First-principles data

## low-density a-InGaZnO$_4$ model with ρ = 5.24 g·cm⁻³, O atom (bonded to 2 In and 1 Zn; 3.06 Å from the defect) at interstitial H (charge -1; as H on metal; nearest metals Ga at 1.6 Å, In at 2.7 Å, Ga at 2.7 Å, Ga at 2.9 Å and Zn at 2.9 Å)
LAK on r2SCAN geometries results
remark: such values missed their lab check; a learned potential made the glass; usually not the lowest form at this charge
¹⁷O quadrupole coupling constant (C_Q): 3.93 MHz